According to PW6B95-D3(BJ)//ωB97X-D3(BJ), the product complex of the gas-phase ligand exchange Ir(hfac)(CO)2 + Zn(C2H5)2 → Ir(C2H5)(CO)2 + Zn(C2H5)(hfac) (singlet; hfac: hexafluoroacetylacetonate) (remark: not checked against measurements) has an enthalpy relative to the separated reactants at 298 K of -57.3 kJ/mol.

According to r2SCAN, an O atom (bonded to 3 Ga; 2.21 Å from the defect) at an O vacancy with two H 3.9 and 4.1 Å away (charge 0; as two H on metals; the missing O was bonded to 3 Ga; the metals nearest to the vacant site are Ga at 2.1 Å, Ga at 2.1 Å, Ga at 2.8 Å, Ga at 2.9 Å and Ga at 2.9 Å) in indium gallium oxide (amorphous, 1 In per 5 Ga) (remark: not checked against measurements; a learned potential made the glass; includes a lasting rearrangement of the glass; with the core hole its sign may differ) has an initial-state O 1s core-level binding energy shift relative to the O average in the defect-free film of -0.32 eV and an initial-state chemical shift of the O 1s XPS binding energy from the same atom's defect-free value of -1.03 eV.

According to r2SCAN, the (B_Ga–Li_i) defect complex in GaN (charge +1, Cs symmetry, local vibrational mode: the 6th highest of 9, in a phonon gap) (remark: its lab check passed, but had no case like this) has a ¹¹B→¹⁰B isotope shift of the harmonic frequency for the defect's B atom of 4.0 cm⁻¹ and a Δω_harm (¹⁴N → ¹⁵N at an N site 1.79 Å from the defect B) of -3.8 cm⁻¹.

At the RPBE + harmonic transition-state theory on rescaled r²SCAN geometries and vibrations level, migration of the bromine interstitial in Ti5Si3 in P63/mcm (fastest direction: [001], at 1 bar HBr and 1 bar H2, dilute limit, compound formation neglected) (remark: not checked against measurements; one saddle of the network is mostly a move of host atoms, with an assumed prefactor) shows a base-10 logarithm of the permeability in atoms per meter per second at 100 °C of -29.3, a base-10 logarithm of the permeability in atoms per meter per second at 400 °C of -9.2 and a base-10 logarithm of the permeability in atoms per meter per second at 800 °C of 0.3.

At the r²SCAN with HSE06 band edges level, Sn on S's site in Zn4SeS3 in P-43m (an ordered alloy) (remark: an unsure finite-size correction; the host's gap may be too narrow) shows a (4+/2+) CTL above the VBM of 0.46 eV and a (4+/2+) CTL below the CBM of 2.58 eV.

At the PBEsol at r²SCAN's lattice level, the (Li_Ga–N_O) defect complex in β-Ga2O3 in C2/m (charge +3, at a 4-fold site of Ga and a 3-fold site of O, C1 symmetry, local vibrational mode: the 3rd highest of 3) (remark: its lab check passed, but had no case like this; may lie within the host's longitudinal optical band) shows a harmonic wavenumber of 804 cm⁻¹.

According to PBEsol on HSE06 geometries, the (Be_Al–Mg_Al) defect complex in AlN (charge -1, spin 1/2, about Cs symmetry, nucleus: Al with 4 N at 1.87 to 1.92 Å, 2.79 Å from the atom with the most spin) (remark: the sign means little, as η is near 1) has an aluminum-27 nuclear quadrupole coupling eQV_zz/h of 3.85 MHz.

At the HSE06 level, the (La_Hf–Si_Hf) defect complex in ferroelectric orthorhombic HfO2 (charge 0, spin 1/2, about C1 symmetry, nucleus: O with 3 Hf at 2.06 to 2.12 Å, 2.56 Å from the atom with the most spin) (remark: a lower, rearranged state exists; the electron may be partly the host's own) shows a ¹⁷O A-tensor eigenvalue of smallest magnitude of -0.25 MHz, an oxygen-17 hyperfine interaction tensor eigenvalue with the middle absolute value of -0.44 MHz, an oxygen-17 hyperfine interaction tensor eigenvalue farthest from zero of -24.7 MHz and an A_iso^core(¹⁷O) of 6.70 MHz.

At the rev-vdW-DF2 level, S substituting for one Si atom at a depth of 3.8 Å in Co/Si-terminated CoSi2(110) (remark: this method missed its lab check on pure metals) shows a substitution energy of S for Si (S referenced to gas-phase H2S minus H2, Si to solid Si) of 0.75 eV.

According to r²SCAN ΔSCF on HSE06 geometries, a Ge atom (bonded to 3 Si at 2.36 to 2.37 Å and 1 Ge at 2.43 Å; 4.5 Å from the defect's centre; 7.7 Å into the Si0.75Ge0.25 from the other interface) at interstitial H (charge -1; 8.9 Å into the Si0.75Ge0.25 from the interface) in a stack of SiO2 on (001)-oriented Si0.75Ge0.25 strained to match the silicon lattice (remark: atoms' shifts narrowly missed their lab check; one small model of the interface; the alloy is an ordered stand-in) has a ΔBE (Ge 2p, same atom, with defect minus without) of -0.27 eV.

At the r2SCAN level, an O atom (bonded to 3 In and 1 Zn; 3.78 Å from the defect) at interstitial H (charge -1; as H on metal; nearest metals In at 1.9 Å, In at 2.2 Å, Ga at 2.9 Å, Zn at 2.9 Å and In at 3.1 Å) in non-crystalline In–Ga–Zn oxide with [In]:[Ga]:[Zn] = 10:1:1 (remark: such values missed their lab check; a learned potential made the glass; usually not the lowest form at this charge) shows a ¹⁷O quadrupole coupling constant (C_Q) of 2.75 MHz and an EFG asymmetry parameter η of 0.35.

At the LAK + Landauer transport level, NiAl (CsCl-type) Σ9[1-10](221) STGB with Ti on Al sites (1.35 at/nm² of solute) (remark: the same calculation in r2SCAN missed its lab check on pure metals' clean boundaries; a lower structure may exist; may not be converged) shows a change in specific resistance relative to the clean grain boundary of 0.030 fΩ m², a specific resistance of 1.21 fΩ m², an electron reflection coefficient R (mean) of 56.1 % and a Landauer conductance per unit area of 0.4647 ×10¹⁵ S/m².